Simulation summary

Crystal  System  Method  Al 3s share of the extra electron's orbital in the rearranged anion [%]  Al 3p share of the extra electron's orbital in the rearranged anion [%]  Cl 3p share of the extra electron's orbital in the rearranged anion [%]  C 2p share of the extra electron's orbital in the rearranged anion [%]  Root-mean-square radius of the extra electron's orbital in the rearranged anion [Å]
gaseous AlCpCl  name: chloro(cyclopentadienyl)aluminium  ωB97M-V//ωB97X-D3(BJ)  58  17  13  8  2.0